Computed values

Compound & Symmetry & Method & Calculated widest gap near the Fermi level [eV] & Calculated gap between filled and empty levels [eV] \\
\hline
ScCuHfSe$_{4}$ & Imma, no. 74 & DFT-HSE06 & 0.593 & 0.593 \\